Simulation summary

## orthorhombic neodymium orthoferrite, element: Fe
PBEsol+U+V (U and V by linear response) results
remark: 4f levels left out
PBEsol+U+V band gap: 3.14 eV
measured: optical gap = 2.06 eV (orthorhombic)

## schafarzikite-type NiSb2O4
a search for hops corrected in HSE06 (with a learned potential, which alone relaxed some or all structures) results
remark: here with no correction for the supercell's size
Em (Cu_i, lowest-barrier path, HSE06): 0.343 eV

## Al10CdO16 (R3m, no. 160), (01-12) facet
r²SCAN results
surface formation energy: 1.23 J/m2

## CuYSrS3 (Pnma, no. 62), (101) facet
r²SCAN results
ionization potential (IP): 4.68 eV

## antifluorite Rb2O (Fm-3m)
HSE results
computed Eg^dir: 3.34 eV
computed band gap including spin-orbit coupling: 2.67 eV

## orthorhombic Cu2BaSe2
HSE06 with spin-orbit coupling where it matters, at 300 K results
density of states effective mass of holes calculated with the HSE06 hybrid functional: 0.62 m0

## Nd3NSe3 (Pnma)
r2SCAN+rVV10 results
remark: 4f moments left out
net magnetization: 0.00 μB per atom

## Ag2BaGe2 (I4/mmm, no. 139), (110) facet
r²SCAN results
work function Φ: 3.49 eV

## GeSi2S6 (I-42d, no. 122)
r2SCAN+rVV10 results
crystallographic density Dx: 2.67 g cm⁻³
ΔE vs. competing phases: 3 meV atom⁻¹
cohesive energy: 4.21 eV/atom

## C6N4S2Cl2 (P2_1/c, no. 14)
r2SCAN+rVV10 results
formation energy per atom: 0.15 eV/atom

## InNiPr (P-62m, no. 189), (11-21) facet
r²SCAN results
remark: on the PrNi side of (11−21), with the saddle 0.74 eV below the gas
r2SCAN activation energy for H2S dissociation from the gas phase: 0.00 eV

## SnZnMgO4 (P4_122, no. 91)
HSE results
computed VBM–CBM gap: 4.04 eV